First-principles data

| compound | space group | theory | hole eff. mass (directional harmonic avg.) [m_0] | Voigt–Reuss–Hill shear modulus [GPa] | Young's modulus (Voigt–Reuss–Hill average) [GPa] | elastic stiffness constant C11 [GPa] | elastic stiffness constant C12 [GPa] |
|---|---|---|---|---|---|---|---|
| Ge₂O₈TaY | I-4m2 | GGA-PBEsol | 2.587 | 83.81 | 220.5 | 354.3 | 68.69 |